Computed values

When GaIr2OsMn4 (space group Pmm2) is calculated with DFT-r2SCAN, the ΔHf is -0.31 eV per atom.